DFT results

According to PET-MAD-S 1.6 (machine-learned potential), beta-niobium subnitride [P-31m] has a volume of 13.5 Å³/atom.
At the PBE level, the (010) face of orthorhombic palladium monosilicide (3.5 Å film) shows a density of states within about 0.2 eV of the Fermi level of 0.525 states/eV per atom.
According to r2SCAN+SOC, the (100) face of HfTiB<sub>2</sub> [Pmn2<sub>1</sub>] (9.4 Å film) (remark: doubtful: it includes the strain energy of another functional's geometry) has a surface energy of 3.04 J/m2.
At the PBEsol level, the (11-20) face of GaAlB<sub>2</sub>N<sub>4</sub> [P3m1] (7.2 Å film) shows a mean distance to the nearest neighbour of 1.598 Å, a distance between the film's outermost nuclei of 6.070 Å and a shortest distance between two atoms of 1.431 Å.
At the PBEsol level, the (110) face of B2 IrAl (4.2 Å film) shows a mean distance to the nearest neighbour of 2.583 Å, a distance between the film's outermost nuclei of 2.232 Å and a shortest distance between two atoms of 2.583 Å.
At the SevenNet-l3i5 (machine-learned potential) level, the (11-20) face of CuCrSe<sub>2</sub> (copper chromium diselenide) [R3m] (5.5 Å film) shows a surface energy of 0.44 J/m2.
According to optB88-vdW, a thin (001)-oriented layer of NbH (niobium monohydride) (about 8 Å thick, with Br for the outermost H) has a work function of 3.92 eV.
At the PBE level, KAgAlF<sub>5</sub> [Pmmm] shows a theoretical band gap of 3.14 eV.